wurtzite gallium arsenide(11-20), 4.1 Å slab / PBE0@PBE / ionization energy: 6.29 eV; vs observed: GaAs (F-43m): ionisation energy = 5.56 eV
rhombohedral sodium lithium tantalum oxide (NaLiTa2O6) (space group No. 146) / GGA-PBEsol / calculated widest gap near the Fermi level: 3.295 eV / calculated gap between filled and empty levels: 3.295 eV
hexagonal germanium (Ge) (space group No. 194), (0001)-oriented surface, 12.4 Å slab / revPBE / density of states within about 0.2 eV of the Fermi level: 0.461 states/eV per atom
orthorhombic hafnium cobalt germanide (Hf3Co2Ge3) (space group No. 63), (001)-oriented surface, 13.2 Å slab / r²SCAN / work function: 4.57 eV
L10 PtZn(110) (space group No. 123), 10.2 Å slab / GGA-PBE / density of states within about 0.2 eV of the Fermi level: 0.356 states/eV per atom
alpha-quartz GeO2 (space group P3221), (0001) surface, 7.7 Å film / PBE0@PBE / calculated smallest direct gap: 5.149 eV; vs observed: bulk GeO2 (hexagonal, quartz type, P3121): band gap = 6.6 eV
KCrS2 (space group R-3m), Na substituting for K, 1 in 7 / r²SCAN / lattice constant a: 3.640 Å / lattice constant c: 21.02 Å / mean distance from the doped site to its 6 nearest neighbours: 3.030 Å / change in volume per atom: -1.504 %
CrSi2-type tantalum digermanide(0001), 6.7 Å slab / GGA-PBEsol / density of states within about 0.2 eV of the Fermi level: 0.946 states/eV per atom